{"compound": "AuAsTe4", "space_group": "C2/m", "method": "SCAN+rVV10", "average volume per atom [Å3/atom]": 25.8}